When the reaction O-Sn(NMe2)(OH)2* + H2O → O-Sn(OH)3* + HNMe2 (co-reactant's ligand exchange; following O-H* + Sn(NMe2)4 → O-Sn(NMe2)3* + HNMe2 and then O-Sn(NMe2)3* + H2O → O-Sn(NMe2)2(OH)* + HNMe2 and then O-Sn(NMe2)2(OH)* + H2O → O-Sn(NMe2)(OH)2* + HNMe2; the grafted Sn is bonded to one O of the surface) on α-cristobalite SiO$_2$(101) surface with 4.9 single silanol groups/nm² (1.63 nm² supercell) is calculated with r2SCAN+rVV10, the calculated E$_{gap}$ (thin slab, incl. surface states, before reaction) is 3.46 eV, the calculated thin-slab band gap with surface states for the activated complex is 4.45 eV and the calculated E$_{LUMO}$ − E$_{HOMO}$ of the thin slab after the step (surface states counted, any volatile product removed) is 5.00 eV.